- tetragonal Ba2Pd4GaSb3 (space group P-4m2, no. 115), V_{Sb}^{×} center (4-fold site), relative to the pure elements, supercell of 30 atoms: PET-OMat-S (machine-learned potential) defect formation energy 1.91 eV
- cubic Sr3Nb4O12 (space group Im-3, no. 204), V_{Nb}^{×} center, relative to the pure elements, supercell of 38 atoms: HSE06 hybrid DFT (remark: doubtful: it includes the strain energy of another functional's geometry) defect formation energy 7.17 eV
- tetragonal CaYPd6 (space group P4/mmm, no. 123), V_{Ca}^{×} center, relative to the pure elements, supercell of 32 atoms: r2SCAN meta-GGA defect formation energy 3.81 eV
- La3ZnO (space group Imma), neutral Zn vacancy, 30-atom cell, from the pure elements: optPBE-vdW (remark: doubtful: it includes the strain energy of another functional's geometry) defect formation energy 1.77 eV
- cubic ZrV4Mo (space group F-43m, no. 216), v_{V}^{×} center, relative to the pure elements, supercell of 24 atoms: MACE-MPA-0 (machine-learned potential) defect formation energy 2.18 eV
- triclinic La6AsP2Te3 (space group P-1, no. 2), V_{Te}^{×} center (site 1 of 2), relative to the pure elements, supercell of 36 atoms: HSE06 hybrid DFT (remark: doubtful: it includes the strain energy of another functional's geometry) defect formation energy 4.24 eV
- orthorhombic ordered Al2Ge0.5Si0.5O5 (space group Amm2, no. 38), V_{Al}^{×} center (site 1 of 2), relative to the pure elements, supercell of 48 atoms: MACE-MPA-0+D3(BJ) (machine-learned potential) defect formation energy 10.83 eV
- monoclinic SrCa2YSe4 (space group P2/m, no. 10), V_{Y}^{×} center, relative to the pure elements, supercell of 32 atoms: GGA-PBEsol defect formation energy 1.79 eV
- tetragonal BaIr2B2 (space group I4/mmm, no. 139), V_{B}^{×} center, relative to the pure elements, supercell of 25 atoms: PET-OMAD-S (machine-learned potential) defect formation energy 1.56 eV
- monoclinic ordered Cd0.4Zn0.6S0.6Se0.4 (space group Cm, no. 8), Cd_{Zn}^{×} center (site 1 of 3), relative to the pure elements, supercell of 30 atoms: GAM (remark: doubtful: it includes the strain energy of another functional's geometry) defect formation energy 0.24 eV
- La2Rh4ZnGe3 (space group P-4m2), neutral Rh-on-Ge antisite (4-fold site), 30-atom cell, from the pure elements: BEEF-vdW (remark: doubtful: it includes the strain energy of another functional's geometry) defect formation energy 0.88 eV
- rhombohedral Sn2In3AuS8 (space group R3m, no. 160), V_{S}^{×} center (next to 3 In and 1 Sn), relative to the pure elements, supercell of 28 atoms: r2SCAN meta-GGA defect formation energy 1.49 eV
- MnAsS4, As_{S}^{×} center (next to 1 As and 2 Mn) in a sheet, relative to the pure elements, supercell of 36 atoms: r2SCAN meta-GGA defect formation energy 1.22 eV
- TiPtAl (space group P63/mmc), neutral Ti vacancy, 36-atom cell, from the pure elements: HSE06 hybrid DFT (remark: doubtful: it includes the strain energy of another functional's geometry) defect formation energy 2.05 eV
- ZrTi2Sn2S10 (space group P3m1), neutral Li interstitial, 45-atom cell, from the pure elements: DFT-LDA (remark: doubtful: it includes the strain energy of another functional's geometry) defect formation energy -2.11 eV
- tetragonal ordered Hf0.75Zr0.25O2 (space group I-42m, no. 121), V_{Hf}^{×} center (site 1 of 2), relative to the pure elements, supercell of 24 atoms: GGA-PBEsol defect formation energy 16.58 eV